formula; symmetry; method; modulus of rigidity [GPa]; modulus of elasticity [GPa]; Poisson ratio (ν); mass density [g/cm³]; bulk modulus [GPa]; universal anisotropy index (5G_V/GR + KV/KR − 6)
calcium palladium gallium silicide Ca2Pd4GaSi3; P-4m2, #115; r²SCAN; 34.2; 93.1; 0.36; 6.18; 111; 0.55
Ti2V2Mo3; R-3m; r²SCAN; 65.1; 174; 0.34; 7.53; 176; 0.33
MgMo2O10P2; P-1, #2; r2SCAN+U; 69.6; 172; 0.24; 4.05; 106; 1.1
lanthanum magnesium indium silicide LaMg2InSi; I4mm, #107; r²SCAN; 34.0; 85.5; 0.26; 4.57; 58.6; 0.31
Bi3InO6; R-3; r²SCAN; 32.3; 83.9; 0.30; 8.41; 69.3; 0.18
Mo2SeS3; P3m1, #156; r2SCAN+rVV10; 38.6; 94.2; 0.22; 5.44; 40.6; 5.0
FePd4Au3; P4/mmm; r²SCAN; 39.2; 109; 0.39; 14.2; 169; 2.8
Y2OC2N4; C2/c, #15; r²SCAN; 57.0; 148; 0.30; 4.27; 120; 0.16